Simulation summary

r2SCAN on HSE06 geometries predicts that the (La_Al–Si_Al) defect complex in sapphire (Al2O3) (charge 0, spin 1/2, about C1 symmetry) (remark: this charge is never the stable one) has a total spin population on the Al atoms of 0.03 electrons, a total spin population on the La atoms of 0.04 electrons, a total spin population on the O atoms of 0.42 electrons and a total spin population on the Si atoms of 0.51 electrons.

hybrid DFT (HSE06) gives Y on Al's site next to interstitial N in wurtzite AlN in P63mc (charge +1, spin 1, about C1 symmetry) a total spin population on the Al atoms of 0.12 electrons, a total spin population on the N atoms of 1.83 electrons and a total spin population on the Y atoms of 0.05 electrons.